{"formula": "BN", "sg": "F4̄3m", "case": "interstitial boron, charge 0, spin 1/2, about C2v symmetry, nucleus: B with 3 N at 1.54 to 1.57 Å and 1 B at 1.55 Å, 2.33 Å from the atom with the most spin, mean of 2 alike", "xc": "r²SCAN on HSE06 geometries", "nuclear quadrupole coupling constant of ¹¹B [MHz]": -1.81, "Voronoi spin population of the atom [electrons]": 0.137}